| compound | space group | functional | remark | calculated Eg [eV] | experiment |
|---|---|---|---|---|---|
| Tm₆SeO₁₂ | No. 148 | HSE | 4f levels left out | 3.85 | - |
| ULiNaBr₆ | No. 163 | HSE | - | 3.12 | - |
| niobium pentoxide | No. 2 | HSE | - | 3.76 | Nb2O5 (amorphous): band gap = 3.4 eV |
| Bi₂SnIn₂Ba | No. 26 | HSE | - | 0.00 | - |
| MgCu₂F₆ | No. 58 | r²SCAN | - | 1.43 | - |
| V₂ZnCuO₇ | No. 5 | HSE | - | 3.33 | - |
| Hf2PdPtSn2 | Pm | HSE | - | 0.77 | - |
| RhSr₂Ge₂ | No. 12 | r²SCAN | - | 0.00 | - |